Task: estimate the optB88-vdW//rev-vdW-DF2 result for NH₃(ads) on F-precovered Rh(111) with an F areal density of 11.9 × 10^14 cm⁻² (1.01 nm² cell) (remark: the same calculation in rev-vdW-DF2 missed its lab check on clean surfaces).
Answer: E_ad (negative = bound) -2.37 eV and ΔE_ads relative to the clean surface (positive = weaker adsorption) -1.24 eV

Task: estimate the HSE06 (relaxed in HSE06) result for interstitial H in amorphous In-Hf-Zn oxide (In:Hf:Zn = 3:1:2) (mean over samples) (remark: a learned potential made the glass; not checked against measurements; the RPA puts such levels lower in energy).
Answer: (+1/-1) transition level below the conduction band minimum (most stable site for each charge state, hydride only for charge -1) -0.59 eV

Q: What does HSE06 ΔSCF on r²SCAN geometries give for a hydroxyl's O at an O vacancy holding two H (charge +2) in In-Ga-O in the amorphous phase (In:Ga at. ratio 3:1) (remark: a learned potential made the glass; some sites include a lasting rearrangement of the glass)?
A: The O 1s ΔBE spread (1σ over 8 sites) is 0.46 eV.

Task: estimate the HSE06 (partly with r²SCAN force constants) + T-matrix and Boltzmann transport result for Mg on the C site (Mg(C)) in 3C-SiC [F4̄3m] (charge +1, 1 unpaired electron, Mg relaxed off the site, like an interstitial beside a vacancy, no free-carrier scattering, 1e20 defects/cm³) (remark: the same calculation in r2SCAN missed its lab check on dopants that give free carriers; the defect's scattering is probably a little low; leaves out scattering by the defect's spin or reorientation; may not be converged in the phonon mesh; rough, as its electronic state depends on the k-points).
Answer: lattice thermal conductivity κ_L at 200 K 206 W/(m·K), lattice thermal conductivity κ_L at 400 K 130 W/(m·K) and lattice thermal conductivity κ_L at 600 K 99.0 W/(m·K)

Task: estimate the CCSD(T)//ωB97X-D3(BJ) result for the gas-phase dissociative ionization e⁻ + VCl3(OEt) → VCl3 + OEt⁺ (rearranged) + 2 e⁻ (remark: not checked against measurements; some of this molecule's thresholds have a large triples correction).
Answer: reaction threshold energy from thermochemistry at 0 K 9.93 eV

Q: What does r2SCAN give for S_Sb at the Ga core of the 30° Shockley partial dislocation in GaSb [F4̄3m] (Burgers vector 1/6⟨112⟩, line along ⟨110⟩, glide plane (111), core structure: glide set, with its core atoms paired along the line, one defect per 17.3 Å of line) (remark: this method missed its lab check in Si; includes the potential of a charged line, which depends on the cell)?
A: The defect–dislocation binding energy at E_F = E_V + 0.09 eV, positive for attraction is 0.47 eV and the defect–dislocation binding energy at E_F = E_V + 0.36 eV, positive for attraction is 0.47 eV.

Task: estimate the BEEF-vdW on rev-vdW-DF2 geometries result for an ordered monolayer of the carboxylic acid C9H18O2 (R-COOH → RCOO* + ½ H2, R = octyl) on unmodified RuAl (110) surface (5.32 molecules per nm², 2 per cell) (remark: this kind of calculation missed its lab check; r2SCAN+rVV10's magnetism here may be an artefact; such changes were mostly too negative).
Answer: work function change upon coating -1.28 eV

Q: What does B3LYP-D4/C-PCM give for the intermediate formed during In–O scission of the In₂O₃ model cluster InCl₂(H₂O)-OIn(OH)₂(H₂O) by aqueous HCl (3 further explicit waters, etchant at 1 mol/L, its parts already together, a path on which the metal first binds the new group; at this point: with the bond whole and a new group other than water on the metal)?
A: The In-O bond distance (bond to the leaving group) is 2.186 angstrom.

Task: estimate the r²SCAN ΔSCF on r²SCAN+rVV10 geometries result for an O atom (in Cl2MoO2; bonded to Mo, and to Si of the surface) of reacted MoO2Cl2 (turned into Cl3MoO2 (with Cl from the slab, on Si)) on Si0.5Ge0.5(100)-(2×1), with one Cl on each dimer atom (coverage 0.82 per nm²) (remark: not checked against measurements; one random arrangement of the alloy; other products may be lower).
Answer: O 1s BE shift, initial-state part (reference: O bonded to Mo in gas-phase MoO₂Cl₂) 0.23 eV

Q: What does r²SCAN+rVV10//rev-vdW-DF2 give for Cl–H bond cleavage in HCl* on Al-terminated Al₃Ta(110) precovered to 9.3 C per nm² (1.4 nm² cell) (remark: the same calculation in rev-vdW-DF2 missed its lab check on clean surfaces' barriers; the layer has a lower arrangement that the search missed; the barrier may be far too high, as the path may not begin at the reactant's lowest pose; the surface itself rearranges; the layer rearranges into a higher form than its reference, and a lower one may exist; the search may have missed a lower arrangement of the layer; may include a further rebuilding of the surface)?
A: The TS energy shift, covered minus clean surface, gas-referenced is 0.00 eV.

Q: What does HSE06 on r²SCAN geometries give for the metal atom (of those within 4 Å) whose 1s level changes most at an O vacancy (charge +2) in amorphous In-Ga-Zn-O (In:Ga:Zn = 2:1:2) (remark: such values missed their lab check, which had only other elements; a learned potential made the glass; some sites include a lasting rearrangement of the glass)?
A: The average magnitude of C_Q = e²qQ/h for ¹¹⁵In over the 3 sites with In–O coordination number 6 is 243 MHz.

Q: What does HSE06 + transition-state theory with r²SCAN prefactors give for V_O in amorphous In-Ga-Zn-O (In:Ga:Zn = 5:1:6 at. ratio) (162-atom sample no. 2) (remark: a learned potential made the glass; not checked against measurements; corrected for the glass's own relaxation)?
A: The log10 of the defect diffusion coefficient in cm²/s for charge state +2 at 100 °C is -20.3 and the log10 of the defect diffusion coefficient in cm²/s for charge state +2 at 200 °C is -16.0.

Task: estimate the r2SCAN result for the Na–H complex (Na(Sr)–Hᵢ) in antiferrodistortive SrTiO₃ (charge 0, C1 but nearly Cs symmetry, atom: the defect's H, with 1 O, 1 Na and 1 Sr as neighbours) (remark: the perfect host has unstable modes in r2SCAN).
Answer: largest eigenvalue of the on-site force-constant matrix (all other atoms held fixed) 49.0 eV/Å², on-site force constant along the intermediate principal axis (all other atoms fixed) 2.08 eV/Å², lowest eigenvalue of the single-atom Hessian (all other atoms frozen) 1.52 eV/Å² and decrease in harmonic zero-point energy on replacing hydrogen with deuterium 88 meV

Q: What does PBEsol at r²SCAN's lattice give for a vacancy of P next to interstitial H in zinc-blende InP [F-43m] (charge 0, C2v symmetry, local vibrational mode: the 3rd highest of 3, a bend or wag of H across its bonds to In and In) (remark: the cell may be too small; may depend on the cell's size and k-points)?
A: The harmonic wavenumber is 552 cm⁻¹.

Task: estimate the harmonic transition-state theory on rev-vdW-DF2 result for 1,3-CHD_ads → cyclo[CH₂CHCHCHCHCH]_ads + H_ads on the (111) facet of Cu (chd: 1,3-cyclohexadiene) (remark: this method missed its lab check on barriers).
Answer: log₁₀ of the forward rate constant k_f (s⁻¹) at 200 °C 6.5, log₁₀ of the forward rate constant k_f (s⁻¹) at 300 °C 7.5, log₁₀ of the forward rate constant k_f (s⁻¹) at 400 °C 8.3, log10 of the reverse rate coefficient in s⁻¹ per surface site at 300 °C, for unit coverages of the reacting species 7.6 and log₁₀ of the surface reaction probability per collision from the gas phase at 300 °C -3.1

Task: estimate the TASK result for H interstitial in the interfacial region of amorphous SiO₂ on the (010) surface of β-Ga₂O₃ (3.4 Å into the amorphous SiO2 from interface 1, bonded to 1 O at charge +1, bonded to 1 Si at charge -1) (remark: one site in one model; its depth differs with its charge; the same calculation in HSE06 missed its lab check).
Answer: effective correlation energy U_eff at charge state 0 -2.64 eV

Q: What does r²SCAN+rVV10 give for the band of the skeletal bend at CH bonded to two C and Ru (the lower in wavenumber of 2 such; 3 modes per cell) at the reacting site after the step Ru(EtCp)2 → C14H17Ru* + H* (Ru(EtCp)2 dissociates at a C-H bond of an ethyl's CH3) on bare Ir(111) (1.0 nm² cell) (remark: such values missed their lab check in r2SCAN+rVV10; the product may have lower forms)?
A: The lowest harmonic frequency in the band is 587 cm⁻¹ and the harmonic wave number of the uppermost mode in the band is 611 cm⁻¹.

Q: What does HSE06 give for the S–Sn complex (S(Si)–Sn(Si)) in c-Si (charge +1, spin 1/2, about C3v symmetry, nucleus: Si with 4 Si at 2.36 Å, 5.86 Å from the atom with the most spin, mean of 6 alike) (remark: probably depends on the cell's size; the isotropic part lacks core polarization)?
A: The Si-29 contact hyperfine constant is -15.6 MHz and the ²⁹Si anisotropic HFCC A_aniso (A∥ = A_iso + 2A_aniso) is -0.49 MHz.

Q: What does r²SCAN+rVV10//rev-vdW-DF2 give for the dissociation step *Hf(HCl)NCl → *HfNCl + *HCl on the (100) facet of HfN terminated by both Hf and N (remark: the same calculation in rev-vdW-DF2 missed its lab check; freeing the products takes more than this barrier; a reactant or product has no intact minimum)?
A: The E_a from the adsorbed reactant is 0.32 eV.

Task: estimate the LAK on r²SCAN geometries result for an O atom (of a hydroxyl; neighbours Ga at 1.88 Å (which has 5 O), Ga at 1.98 Å (5 O); H at 0.969 Å; 0.97 Å from the defect) at interstitial H (charge -1; as a hydroxyl; nearest metals Ga at 2.3 Å, Ga at 2.3 Å, Zn at 2.8 Å, Zn at 3.0 Å and In at 3.0 Å) in amorphous In-Ga-Zn-O (In:Ga:Zn = 1:2:1) (remark: such values missed their lab check; a learned potential made the glass; metals trap two of the electrons, and in HSE06 such forms are almost never as stable as charge +1; includes a lasting rearrangement of the glass; the sign means little, as η is near 1).
Answer: C_Q(¹⁷O) 6.51 MHz and η (EFG) 0.98

Q: What does PBEsol ΔSCF on HSE06 geometries give for a Ge atom (bonded to 3 Si at 2.34 to 2.38 Å and 1 Ge at 2.42 Å; 2.4 Å from the defect's centre; 4.8 Å into the Si0.75Ge0.25 from the interface) at a Si vacancy (charge -1; spin moment 1 μB; 3.4 Å into the Si0.75Ge0.25 from the interface) in a stack of SiO₂/Si₀.₇₅Ge₀.₂₅(001) stack with the Si₀.₇₅Ge₀.₂₅ coherently strained to silicon (remark: atoms' shifts narrowly missed their lab check; one small model of the interface; the alloy is an ordered stand-in; atoms move off their sites; a bond of the stack has broken; the defect has rebonded away from its first site)?
A: The initial-state contribution to the Ge 2p core-level shift relative to the mean line position inside defect-free Si₀.₇₅Ge₀.₂₅ is -0.42 eV and the total Ge 2p BE shift minus its initial-state part (ref. mean line inside defect-free Si₀.₇₅Ge₀.₂₅) is -0.01 eV.

Task: estimate the RPBE on r²SCAN+rVV10 geometries result for a shorted capacitor of polar (Pca21) HfO2 (001) between Pt(110) electrodes (8 cation planes thick, fcc Pt strained to fit the film, abrupt single-domain model, polarization counted from cubic fluorite, polarized from bottom to top, with one O moved from the film's outermost layer into the electrode at the top interface, one per 79 Å², neutral cell) (remark: the same calculation in r2SCAN+rVV10 missed its lab check; the electrode is strained by up to 6.2%; an electrode reconstructed; the defect may be spread over several sites).
Answer: E(O moved into electrode) − E(O on its original site) 3.72 eV

Task: estimate the HSE06 result for Pd on the Si site (Pd(Si)) in β-Si₃N₄ (charge 0, spin 1, about C1 symmetry, nucleus: Si with 4 N at 1.68 to 1.74 Å, 3.07 Å from the atom with the most spin) (remark: the ground state is unsure; the isotropic part lacks core polarization).
Answer: Si-29 contact hyperfine constant 2.62 MHz and ²⁹Si anisotropic HFCC A_aniso (A∥ = A_iso + 2A_aniso) -0.54 MHz

Q: What does B2GP-PLYP-D3(BJ)//ωB97X-D3(BJ) give for the gas-phase dissociative electron attachment e⁻ + Ti(MeCp)H3 → TiH3 + MeCp⁻ (remark: not checked against measurements)?
A: The reaction threshold energy from thermochemistry at 0 K is 2.52 eV.

Task: estimate the r²SCAN+rVV10 result for N-doped Pca2₁ ZrO₂ with N substituting on 3.12% of the anion sublattice and compensating O vacancies on 1.56% of O sites ((001) film at 0% biaxial strain, Zr32O61N2 cell, lowest unconstrained path found for polarization reversal in 32 formula units) (remark: not checked against measurements; its saddle is one of uniform reversal).
Answer: switching barrier E_b 32.3 meV per formula unit

Q: What does r²SCAN ΔSCF give for an Al atom (bonded to 1 N at 2.07 Å and 5 Ti at 2.65 to 3.00 Å; bonded to the added N; in the electrode's outer plane) at interstitial N (0.3 Å outside the electrode's outer plane) in a stack of Ti₃AlC(001)/a-HfO₂/Ti₃AlC(001) stack (remark: atoms' shifts narrowly missed their lab check; one small model of the interface; the stack's own moments are left out)?
A: The Fermi-level-referenced Al 2p binding energy (calibrated with one measured line) is 72.25 eV.

Q: What does r2SCAN give for the Be–F complex (Be(Ga)–F(N)) in wurtzite GaN [P6₃mc] (charge -1)?
A: The q_Bader(Ga) for one atom 3.1 Å from the defect center is 1.61 e, the 2-atom average of the Ga net atomic charge (Bader) at 3.5 Å from the defect center is 1.61 e, the 2-atom average of the Ga net atomic charge (Bader) at 3.6 Å from the defect center is 1.60 e, the 2-atom average of the N net atomic charge (Bader) at 3.8 Å from the defect center is -1.61 e and the 2-atom average of the N net atomic charge (Bader) at 4.6 Å from the defect center is -1.62 e.

Q: What does r²SCAN ΔSCF on HSE06 geometries give for an O atom (bonded to 2 Ge at 1.74 to 1.77 Å with an angle of 129°; 4.2 Å from the defect's centre; at the interface) at a Ge dangling bond (backed by three Ge) (charge -1; 1.1 Å into the Ge from the interface) in a stack of GeO₂/Ge(001) (remark: atoms' shifts narrowly missed their lab check; one small model of the interface)?
A: The O 1s binding energy shift relative to the average inside the defect-free amorphous GeO₂ is -0.97 eV.

Q: What does r2SCAN give for monolayer NbOCl₂ (NbOI₂ type) (at -1% biaxial strain, relaxed from a polar start) (remark: not checked against measurements)?
A: The lattice constant along the metal–oxygen chains is 3.842 angstrom, the cell length along the halogen-bridged axis is 6.645 angstrom, the thickness from atomic positions (z_max − z_min) is 3.92 angstrom, the dimerization amplitude Δd, long minus short M–M distance across the halogen bridges is 0.810 angstrom, the in-plane 2D electric polarization is 122 pC/m and the Z_eff per metal atom over its polar displacement is 10.1 e.

Task: estimate the HSE06 on r²SCAN+rVV10 geometries result for rock-salt Al₀.₇₅Sc₀.₂₅N co-doped with 4.17 at.% Zn and 4.17 at.% Si (cation basis) (stress-free, one quasi-random Al32Sc12Si2Zn2N48 cell) (remark: the same calculation in r2SCAN+rVV10 missed its lab check).
Answer: relative energy with respect to the wurtzite phase 207.2 meV per formula unit

Q: What does r2SCAN give for Al₃Sc [Pm3̄m] (L12 structure, in biaxial tension in (110), equal strains in the plane, free along its normal) (remark: past the first instability in r2SCAN)?
A: The minimum phonon frequency over q-points commensurate with a small supercell at a biaxial strain of 14% (excluding acoustic modes at Γ, imaginary given as negative) is -1.90 THz.

Q: What does r²SCAN on HSE06 geometries give for Sr on the Al site (Sr(Al)) in wurtzite AlN (charge +2, spin 3/2, about Cs symmetry, nucleus: Al with 4 N at 1.84 to 1.91 Å, 1.91 Å from the atom with the most spin, mean of 4 alike) (remark: the ground state is unsure; the isotropic part lacks core polarization)?
A: The ²⁷Al Fermi contact coupling A_iso is -8.49 MHz and the ²⁷Al anisotropic hyperfine constant b (A∥ = a + 2b) is 0.19 MHz.